Simulation summary

With PBEsol on r2SCAN+rVV10 geometries, we obtain for a Pca2_1 Hf0.5Zr0.5O2(001) ferroelectric capacitor with Si-terminated CoSi2(001) electrodes under short-circuit boundary conditions (8 cation planes thick, ordered alloy, fluorite-type CoSi2 strained to fit the film, abrupt single-domain model, polarization counted from cubic fluorite, with 1 O removed for each outermost cation at its top interface) (remark: not checked against measurements; the electrode is strained by up to 5.1%; electrons in the film probably pin an interface's barrier) a difference between the polarities in the two interfaces' mean electron barrier (polarized up minus down) of -0.59 eV.
Calculations on a shorted capacitor of polar (Pca21) ZrO2 (001) between Mo(110) electrodes (8 cation planes thick, bcc Mo strained to fit the film, abrupt single-domain model, polarization counted from cubic fluorite, with 1/2 O removed and 1/2 N added for each outermost cation at its top interface) with PBEsol on r2SCAN+rVV10 geometries (remark: not checked against measurements) yield a difference between the polarities in the two interfaces' mean electron barrier (polarized up minus down) of -0.29 eV and an energy difference between the polarities (polarized up minus down) of -0.12 J/m².
Calculations on a shorted capacitor of wurtzite Al0.67Sc0.33N (0001) between Mo(110) electrodes (8 cation planes thick, ordered alloy with zigzag chains of the rarer cation, bcc Mo strained to fit the film, abrupt single-domain model, with 1/3 N removed for each outermost cation at its top interface) with LDA on r2SCAN+rVV10 geometries (remark: not checked against measurements) yield a difference between the polarities in the two interfaces' mean electron barrier (polarized up minus down) of -0.09 eV and an energy difference between the polarities (polarized up minus down) of 0.37 J/m².
With r2SCAN+rVV10, we obtain for an MFM capacitor at 0 V (ferroelectric: Pca21 Hf0.5Zr0.5O2 (111), both electrodes: Pt (111)) (6 cation planes thick, ordered alloy, fcc Pt strained to fit the film, abrupt single-domain model, polarization counted from cubic fluorite, with W in place of all the outermost cations and 1 O added for each outermost cation at its top interface) (remark: not checked against measurements; an electrode reconstructed; sensitive to spin) a difference between the polarities in the two interfaces' mean electron barrier (polarized up minus down) of -0.22 eV.
With RPBE on r2SCAN+rVV10 geometries, we obtain for the Pt(111)/wz-Al0.67Sc0.33N(0001)/Pt(111) heterostructure under short-circuit conditions (8 cation planes thick, ordered alloy with zigzag chains of the rarer cation, fcc Pt strained to fit the film, abrupt single-domain model, with W in place of the metal of the electrode's first plane at its top interface) (remark: not checked against measurements; an electrode reconstructed) a difference between the polarities in the two interfaces' mean electron barrier (polarized up minus down) of 0.17 eV and an energy difference between the polarities (polarized up minus down) of 2.08 J/m².
Calculations on a shorted capacitor of polar (Pca21) Hf0.5Zr0.5O2 (001) between Mo(110) electrodes (8 cation planes thick, ordered alloy, bcc Mo strained to fit the film, single domain, polarization counted from cubic fluorite, with Ge in place of all the outermost cations at its top interface) with PBEsol on r2SCAN+rVV10 geometries (remark: not checked against measurements; an interface reacted) yield a difference between the polarities in the two interfaces' mean electron barrier (polarized up minus down) of -0.72 eV and an energy difference between the polarities (polarized up minus down) of -0.26 J/m².
With PBEsol on r2SCAN+rVV10 geometries, we obtain for (001)-oriented polar orthorhombic Hf0.5Zr0.5O2 (space group Pca2_1) between short-circuited titanium-terminated TiN(111) electrodes (8 cation planes thick, ordered alloy, rock-salt TiN strained to fit the film, abrupt single-domain model, polarization counted from cubic fluorite, with Hf in place of all the outermost cations at its top interface) (remark: not checked against measurements) a difference between the polarities in the two interfaces' mean electron barrier (polarized up minus down) of 0.30 eV and an energy difference between the polarities (polarized up minus down) of 0.20 J/m².
Calculations on the short-circuited TiN(111)/wz-Al0.67Sc0.33N(0001)/TiN(111) heterostructure with each electrode terminated by its Ti plane (8 cation planes thick, ordered alloy with zigzag chains of the rarer cation, rock-salt TiN strained to fit the film, single domain, with Si in place of all the outermost cations at its top interface) with r2SCAN+rVV10 (remark: not checked against measurements; the electrode is strained by up to 5.6%; an interface reacted; carriers spilled into the film in r2SCAN+rVV10, so barriers and fields reflect a pinned band edge, not the interface) yield a difference between the polarities in the two interfaces' mean electron barrier (polarized up minus down) of 0.55 eV and a voltage on the top electrode that makes both polarities equally stable (to first order) of 0.47 V.
Calculations on (001)-oriented polar orthorhombic Hf0.5Zr0.5O2 (space group Pca2_1) between short-circuited (110)-oriented tungsten electrodes (8 cation planes, ordered alloy film, bcc W strained in-plane to the film, monodomain with abrupt interfaces, P from cubic fluorite, top electrode's first atomic layer swapped entirely for Ti) with RPBE on r2SCAN+rVV10 geometries (remark: not checked against measurements; a band edge is near the Fermi level in r2SCAN+rVV10, so carriers may spill into the film; electrons in the film probably pin an interface's barrier) yield a difference between the polarities in the two interfaces' mean electron barrier (polarized up minus down) of -0.70 eV.
With RPBE on r2SCAN+rVV10 geometries, we obtain for (001)-oriented polar orthorhombic HfO2 (space group Pca2_1) between short-circuited (110)-oriented molybdenum electrodes (8 cation planes thick, bcc Mo strained to fit the film, abrupt single-domain model, polarization counted from cubic fluorite, with 1/2 O added for each outermost cation at its top interface) (remark: not checked against measurements) a difference between the polarities in the two interfaces' mean electron barrier (polarized up minus down) of -0.30 eV and an energy difference between the polarities (polarized up minus down) of -0.03 J/m².
Calculations on (001)-oriented polar orthorhombic HfO2 (space group Pca2_1) between short-circuited (110)-oriented tungsten electrodes (8 cation planes thick, bcc W strained to fit the film, abrupt single-domain model, polarization counted from cubic fluorite, with 1/2 N added for each outermost cation at its top interface) with LDA on r2SCAN+rVV10 geometries (remark: not checked against measurements) yield a difference between the polarities in the two interfaces' mean electron barrier (polarized up minus down) of -0.24 eV and an energy difference between the polarities (polarized up minus down) of 0.04 J/m².